DFT results

At the HSE06 hybrid DFT level, Cs2KMoCl6 (Fm-3m) shows a calculated bandgap energy of 3.65 eV.
According to r2SCAN meta-GGA, VNi6In (P4/mmm) has an elastic modulus c11 of 294 GPa, an elastic modulus c12 of 159 GPa, an elastic modulus c13 of 159 GPa, an elastic modulus c33 of 284 GPa, an elastic modulus c44 of 121 GPa and an elastic modulus c66 of 136 GPa.
At the r2SCAN meta-GGA level, NaPuMoO4(SO4) (I-4) shows a conduction-band effective mass of 3.90 m_e.
At the r²SCAN+U level, BaDy2CoO5 (Immm) shows an incompressibility of 145 GPa.